Task: estimate the LDA result for CaMgAl in P-62m.
Answer: density of states within about 0.4 eV of the Fermi energy 0.524 states/eV per atom

Task: estimate the HSE06 result for MoCoGe4 in Pmc21, #26.
Answer: density of states within about 0.4 eV of the Fermi energy 0.268 states/eV per atom

Q: What does LDA give for a substitutional strontium impurity at the ruthenium site in rutile RuO2 (1 of 8 replaced)?
A: The density of states within about 0.4 eV of the Fermi energy is 0.590 states/eV per atom.

Task: estimate the PBEsol result for a substitutional bismuth impurity at the manganese site (5-fold site) in Mn3N2 in I4/mmm, #139 (1 of 24 replaced).
Answer: density of states within about 0.4 eV of the Fermi energy 0.648 states/eV per atom, near-E_F spin polarization -15.48 %, M_tot per cell 7.656 Bohr magnetons and highest spin magnetic moment among all atomic sites 2.634 Bohr magnetons

Q: What does SOGGA11 give for Cu2NiSn in P4/nmm?
A: The density of states within about 0.4 eV of the Fermi energy is 0.458 states/eV per atom.

Q: What does r2SCAN+rVV10 give for a neutral vacant iridium site (next to 8 Ir and 4 Pt) in FeIr6Pt in P4/mmm, #123 (32-atom supercell)?
A: The density of states within about 0.4 eV of the Fermi energy is 0.990 states/eV per atom, the near-E_F spin polarization is 10.07 %, the M_tot per cell is 12.69 Bohr magnetons and the highest spin magnetic moment among all atomic sites is 3.205 Bohr magnetons.

Task: estimate the HSE06 result for Ti6NiAl2 in P-62m, #189.
Answer: density of states within about 0.4 eV of the Fermi energy 0.710 states/eV per atom

Q: What does r2SCAN+SOC give for Zn2Ga in I4/mmm, #139?
A: The density of states within about 0.4 eV of the Fermi energy is 0.233 states/eV per atom.

Task: estimate the HSE06 result for a substitutional iodine impurity at the selenium site in Hf6FeSe2 in P31m, #157 (1 of 6 replaced).
Answer: density of states within about 0.4 eV of the Fermi energy 0.471 states/eV per atom

Task: estimate the PBEsol result for Nb3WCo2 in P4/mmm, #123.
Answer: density of states within about 0.4 eV of the Fermi energy 1.126 states/eV per atom, near-E_F spin polarization -0.11 % and highest spin magnetic moment among all atomic sites 0.569 Bohr magnetons

Task: estimate the HSE06 result for Au substituting for Pt (site 2 of 4) in Hf2Pt9Zn in P4/mmm (1 in 18).
Answer: density of states within about 0.4 eV of the Fermi energy 0.343 states/eV per atom

Q: What does r2SCAN give for a substitutional zinc impurity at the copper site in RuCu2Al6 in P-3m1, #164 (1 of 8 replaced)?
A: The density of states within about 0.4 eV of the Fermi energy is 0.351 states/eV per atom.

Q: What does PBEsol give for Ga substituting for Zn (next to 10 Zn) in MgHfZn11 in P-1 (1 in 22)?
A: The density of states within about 0.4 eV of the Fermi energy is 0.239 states/eV per atom.

Task: estimate the HSE06 result for a substitutional tungsten impurity at the zirconium site in ZrZn3 in Pm-3m, #221 (1 of 8 replaced).
Answer: density of states within about 0.4 eV of the Fermi energy 0.477 states/eV per atom

Task: estimate the rev-vdW-DF2 result for a substitutional bismuth impurity at the silver site in SrAg3Se3 in R-3, #148 (1 of 12 replaced).
Answer: density of states within about 0.4 eV of the Fermi energy 0.447 states/eV per atom

Task: estimate the r2SCAN+SOC result for Nb2B3 in Cmcm.
Answer: density of states within about 0.4 eV of the Fermi energy 0.275 states/eV per atom

Task: estimate the PBEsol result for a neutral Si vacancy (site 8 of 9) in SnGe4Si9 in R3m (42-atom cell).
Answer: density of states within about 0.4 eV of the Fermi energy 0.137 states/eV per atom

Q: What does PBEsol give for Ca2Pt4Al3Si in P-4m2, #115?
A: The density of states within about 0.4 eV of the Fermi energy is 0.457 states/eV per atom.

Q: What does optB88-vdW give for a neutral vacant tin site in Nb4SnC2S in P-6m2, #187 (32-atom supercell)?
A: The density of states within about 0.4 eV of the Fermi energy is 0.469 states/eV per atom.

Q: What does r2SCAN+D3(BJ) give for a neutral gold-on-copper antisite defect in RhAuCuZn in F-43m, #216 (32-atom supercell)?
A: The density of states within about 0.4 eV of the Fermi energy is 0.276 states/eV per atom.

Task: estimate the optB88-vdW result for a neutral P vacancy (next to 3 Al and 1 In) in In3AlN2P2 in P3m1 (32-atom cell).
Answer: density of states within about 0.4 eV of the Fermi energy 0.142 states/eV per atom

Task: estimate the r2SCAN+SOC result for PtPdNi2Ge4 in Pm, #6.
Answer: density of states within about 0.4 eV of the Fermi energy 0.295 states/eV per atom

Task: estimate the SOGGA result for LaZnGe in I-4m2.
Answer: density of states within about 0.4 eV of the Fermi energy 0.550 states/eV per atom

Task: estimate the r2SCAN result for a neutral vacant yttrium site (7-fold site) in Y2CuSe in P21/m, #11 (32-atom supercell).
Answer: density of states within about 0.4 eV of the Fermi energy 0.623 states/eV per atom